{"compound": "Cs₂InCrBr₆", "space_group": "Fm3̄m", "method": "PET-OMat-S (machine-learned potential)", "remark": "not the ground state; without LO-TO splitting", "highest phonon wavenumber at q = 0 (without LO–TO splitting) [cm^-1]": 223}
{"compound": "CaCoZn₃", "space_group": "Pm3̄m", "method": "SevenNet-l3i5 (machine-learned potential)", "remark": "without LO-TO splitting", "highest phonon wavenumber at q = 0 (without LO–TO splitting) [cm^-1]": 346}
{"compound": "CaZnAsI", "space_group": "R3̄m", "system": "[11̄00]–[0001] shear strain: +5.4%", "method": "SOGGA", "average electron effective mass [m_e]": 0.13}
{"compound": "AuSnSb", "space_group": "P3m1", "method": "PET-OMAD-S (machine-learned potential)", "G_Hill [GPa]": 10.24, "E_VRH [GPa]": 28.99, "total-energy difference E − E_P4̄3m [meV/atom]": -26.27, "Poisson's ratio νH in the Hill approximation": 0.415, "longitudinal sound velocity vl (polycrystalline) [km/s]": 2.666, "transverse elastic wave velocity in the polycrystal [km/s]": 1.016}
{"compound": "Pt₅AgSe", "space_group": "P4/mmm", "method": "DFT (PBEsol)", "K0 [GPa]": 197}
{"compound": "RbInBiH", "space_group": "P3m1", "method": "r2SCAN meta-GGA", "G_Hill [GPa]": 12.97, "E_VRH [GPa]": 32.14, "C11 [GPa]": 54.08, "C12 [GPa]": 17.22, "C13 [GPa]": 10.48}
{"compound": "Mo₂IrNiSi₂", "space_group": "F4̄3m", "system": "8 GPa", "method": "r2SCAN meta-GGA", "V/N [A^3/atom]": 14.9}
{"compound": "bcc iron", "space_group": "Im3̄m", "expt.": "ordered moment = 2.18 μB (for Fe, net of 3d and 4s parts, neutron diffraction)", "method": "r2SCAN meta-GGA", "density of states within about 0.2 eV of the Fermi energy [states/eV per atom]": 0.624, "average band velocity magnitude at EF [10⁵ m/s]": 5.131, "spin polarization near EF [%]": -64.34, "max. atomic spin moment ms [Bohr magnetons]": 2.810}
{"compound": "HfTaSnTe₆", "space_group": "P3m1", "system": "uniaxially strained by +1% along [112̄0]", "method": "r2SCAN+D3(BJ)", "lattice constant a [Å]": 3.932, "unit-cell parameter c [Å]": 20.26, "density [g/cm3]": 7.564, "⟨dNN⟩ [Å]": 2.868, "distance from tellurium to the closest atom in its first coordination shell [Å]": 2.831, "longest Te bond length in the first coordination shell [Å]": 2.911}
{"compound": "CaWO₄ (calcium tungsten oxide)", "space_group": "I4₁/a", "expt.": "formation enthalpy = -387 kcal/mol (298 K)", "method": "HSE06 hybrid DFT", "formation energy [eV/atom]": -2.67}
{"compound": "Zr₃Sb₄", "space_group": "I4/mmm", "method": "DFT (PBEsol)", "V/N [A^3/atom]": 22.6}
{"compound": "FeIn3", "space_group": "P42/mnm", "system": "on the lattice of RuIn3", "method": "r2SCAN meta-GGA", "transverse elastic wave velocity in the polycrystal [km/s]": 1.837, "θD from elastic constants [K]": 215.8}